Calculated properties

ordered BaCaSi₀.₅Ge₀.₅Se₄ [Pm, no. 6], cell parameters taken from Ba₂Ca₂SiGeS₈ by GW (G0W0 from r2SCAN) => theoretical band gap 2.90 eV
SrCo₂Ge₂ [I4/mmm, no. 139] by HSE06 hybrid DFT => mean density of states in a window of roughly ±0.2 eV centred on EF 0.207 states/eV per atom
TaRhNi₂ [P4/mmm, no. 123] by SevenNet-l3i5 (machine-learned potential) => C44 85.88 GPa, ν_VRH 0.374, polycrystalline longitudinal sound velocity 5.118 km/s, transverse acoustic velocity vT in polycrystalline form 2.297 km/s, ΘD (elastic) 324.8 K
AgCuFe₂O₄ [P-6m2, no. 187] by HSE06 hybrid DFT (remark: doubtful: the run may have ended in a false, metastable or unconverged electronic or spin state) => largest on-site spin moment 0.976 μB
ordered In₀.₅AlGa₀.₅O₃ [Cm, no. 8] by DFT-LDA (remark: doubtful: it includes the strain energy of another functional's geometry) => heat of formation -2.61 eV/atom
ordered Cd₀.₅Hg₀.₅S₀.₇₅Se₀.₂₅ [Pmm2, no. 25] by r2SCAN meta-GGA => electron band mass 0.06 m_0
ordered In₀.₂₅Al₀.₇₅ [C2/m, no. 12] by SCAN => mean density of states in a window of roughly ±0.2 eV centred on EF 0.411 states/eV per atom, average Fermi velocity 12.73 10⁵ m/s
HgZn3SeTeS2 [Pmm2] by PET-OMat-S (machine-learned potential) => heat of formation -0.53 eV/atom
eta-Ti₃N₂ [R-3m, no. 166] by PET-OMat-S (machine-learned potential) => wavenumber of the lowest-lying optical phonon at the Brillouin zone centre (negative if imaginary) 145.2 cm^-1
SrLa₂ZnO₅ [I4/mcm, no. 140] by SevenNet-l3i5 (machine-learned potential) => cell volume per atom 15.1 Å³ per atom
ordered In₀.₈Ga₀.₂As [Imm2, no. 44] by SOGGA11 => cell volume per atom 27.7 Å³ per atom
PtSe [R3m, no. 160] by rSCAN (remark: doubtful: it includes the strain energy of another functional's geometry) => heat of formation -0.17 eV/atom